r2SCAN run on pentatitanium trisilicide (Ti₅Si₃) [P6₃/mcm], Y_{Ti} center, most favorable crystallographically distinct site, rich conditions limited only by the pure elements or spontaneous vacancies, no other intermetallics or compounds included (remark: not checked against measurements) finished: solution energy of Y under Ti-rich conditions, relative to bulk Y = 0.92 eV, solution energy of Y under Si-rich conditions, relative to bulk Y = -0.39 eV
PBEsol on r2SCAN geometries run on molybdenum disilicide (MoSi₂) [I4/mmm], Co_{Si} center (remark: not checked against measurements; may not be converged with the cell's size) finished: dissolution energy of Co with elemental bulk Co and Si as reference states = 2.35 eV